{"compound": "Mo impurity at the (11-22) symmetric tilt boundary with [1-100] tilt axis in hexagonal close-packed Ru", "system": "X_Ru substitutional at the GB, distance to GB plane 1.2 Å, one X atom per 0.95 nm²", "method": "r²SCAN", "remark": "this method missed its lab check", "segregation energy from a substitutional site in bulk Ru (negative if bound) [eV]": -0.09}